DFT results

| Compound | Symmetry | Case | Method | Result |
|---|---|---|---|---|
| TaIrCoAl | P4mm | - | PET-OMat-S (machine-learned potential) | lowest optical phonon at the zone centre (negative if imaginary) 114.3 cm⁻¹ |
| NaBeSb | P63/mmc | -0.8% biaxial strain in the (0001) plane | DFT-PBEsol | lowest optical phonon at the zone centre (negative if imaginary) 49.05 cm⁻¹ |
| Ba3Cd3SiGe2 | R32 | - | SevenNet-0 (machine-learned potential) | lowest optical phonon at the zone centre (negative if imaginary) 44.76 cm⁻¹ |
| CoCl2 (cobalt chloride) | - | free-standing 2D crystal, +3.6% biaxial strain in its plane | PET-OMat-S (machine-learned potential) | lowest optical phonon at the zone centre (negative if imaginary) 141.3 cm⁻¹ |
| HgO (mercuric oxide) | P3221 | +1.5% biaxial strain in the (0001) plane, other dimensions held | DFT (LDA) | lowest optical phonon at the zone centre (negative if imaginary) 36.89 cm⁻¹ |
| LaLuAl2O6 | I-42m | - | DFT-PBEsol | lowest optical phonon at the zone centre (negative if imaginary) -154.1 cm⁻¹; mean electronic relative permittivity 4.433; long-wavelength refractive index (mean over directions) 2.105; birefringence (extraordinary less ordinary index) 0.073 |
| Pb3Zr2S7 | I4/mmm | - | PET-OMat-S (machine-learned potential) | lowest optical phonon at the zone centre (negative if imaginary) -106.3 cm⁻¹ |
| CdZnTe2 | P3m1 | -2.4% biaxial strain in the (0001) plane | PBEsol+U | lowest optical phonon at the zone centre (negative if imaginary) 31.55 cm⁻¹ |
| trigonal selenium | - | -2.25% uniaxial strain along [11-20], other dimensions held | r2SCAN+rVV10 | lowest optical phonon at the zone centre (negative if imaginary) 113.5 cm⁻¹ |
| Ge3Si | P-3m1 | +2% biaxial strain in the (11-20) plane, other dimensions held | PET-OMAD-S (machine-learned potential) | lowest optical phonon at the zone centre (negative if imaginary) 50.89 cm⁻¹ |
| Y2ScGaN4 | R-3m | - | DFT (LDA) | lowest optical phonon at the zone centre (negative if imaginary) 80.23 cm⁻¹; mean electronic relative permittivity 10.42 |
| PdTe2 (palladium ditelluride) | Pa-3 | at 3 GPa | MACE-MPA-0 (machine-learned potential) | lowest optical phonon at the zone centre (negative if imaginary) 41.61 cm⁻¹ |
| GaS (gallium(II) sulfide) | - | free-standing 2D crystal, -0.5% uniaxial strain in its plane, at right angles to a shortest lattice vector | PET-MAD-S 1.6 (machine-learned potential) | lowest optical phonon at the zone centre (negative if imaginary) 69.64 cm⁻¹ |
| Li2NbSe2 | P-4m2 | - | WC | lowest optical phonon at the zone centre (negative if imaginary) 70.22 cm⁻¹ |
| LaYO3 (lanthanum yttrium oxide) | P3m1 | +2% biaxial strain in the (0001) plane | DFT-PBEsol | lowest optical phonon at the zone centre (negative if imaginary) 119.3 cm⁻¹; mean electronic relative permittivity 4.736; long-wavelength refractive index (mean over directions) 2.176; birefringence (extraordinary less ordinary index) -0.023 |
| Al2GaNAs2 | P3m1 | - | PET-OMat-S (machine-learned potential) | lowest optical phonon at the zone centre (negative if imaginary) 57.54 cm⁻¹ |